Task: estimate the SevenNet-0 (machine-learned potential) result for Ba2SrO3 in #71 (uniaxial strain ∥ [010]: -1.5%).
Answer: volume per atom 20.5 A^3/atom

Q: What does HSE06 give for Ag2InO4 in I41/a?
A: The formation energy per atom is -0.33 eV per atom.

Q: What does N12 give for CsRbY2O4 in P-6m2 (on the lattice of CsRbLa2O4)?
A: The calculated bandgap is 3.01 eV.

Q: What does r2SCAN+rVV10 give for BeInAlSe2S2 in #5?
A: The volume per atom is 22.2 A^3/atom.

Q: What does PBEsol give for WVC2 in #157 (keeping the WTiC2 lattice)?
A: The density of states within about 0.4 eV of the Fermi energy is 0.387 states/eV per atom.

Q: What does PBEsol give for Li4AgAu3Se4 in #12 (keeping the Li4AgAu3S4 lattice)?
A: The minimum optical phonon frequency ω_min at the Γ point (imaginary modes negative) is -38.98 cm⁻¹.

Q: What does PBEsol give for CuAu-ordered CuGaS2 in P-4m2?
A: The hole effective mass m_h* harmonically averaged over directions is 0.288 m₀, the arithmetic mean of the Voigt and Reuss shear moduli is 37.35 GPa, the Young's modulus (Voigt–Reuss–Hill average) is 98.23 GPa, the c11 is 148.6 GPa and the c12 is 44.18 GPa.
In experiments on CuGaS2 (phase not stated), the hole mass is 0.69 m_e (average).

Q: What does PBEsol+D3 give for cubic CdF2 (ε = -2.25% along [111], all other strain components zero)?
A: The calculated bandgap is 3.04 eV.
In experiments on unstrained CdF2 (Fm-3m), the band gap is 8.0 eV (approximate).